crystal  system  functional  remark  activation barrier ΔE‡ referenced to the molecule's most stable precursor state at the bond [eV]
SiO2 (amorphous, low density)  reaction Si-O + H2 → Si-H + H-O of one molecule with one Si-O bond, at the bond with the lowest transition state found  r²SCAN on r²SCAN+rVV10 geometries  barely checked against measurements; the glass is a bond-switching model; probably about 0.2 eV too low, to judge by coupled cluster on molecules  2.09